Computed values

We ran DFT (LDA) on PbH4 in I-43m (remark: doubtful: it includes the strain energy of another functional's geometry) and found that its energy of formation is 0.4 eV/atom. When cubic V3Rh in Pm-3n is calculated with SCAN (remark: doubtful: it includes the strain energy of another functional's geometry), the energy of formation is -0.4 eV/atom. When Ca2Cu3AlPb4 in P-4m2 is calculated with DFT-r2SCAN, the energy of formation is -0.2 eV/atom. We ran DFT (LDA) on Mg2Ge2S3Se in C2/m (remark: doubtful: it includes the strain energy of another functional's geometry) and found that its energy of formation is -1.0 eV/atom.